DD-RSH-CAM run on SnSe2 in R-3m finished: calculated smallest direct gap = 1.415 eV; vs lab value: SnSe2 (CdI2 type (C6), P-3m1): smallest direct gap = 1.62 eV (direct transition, optical absorption)
PBEsol+U run on Sr3Zn3BiAs2H3 in R3, at 2.5 GPa finished: calculated smallest direct gap = 1.147 eV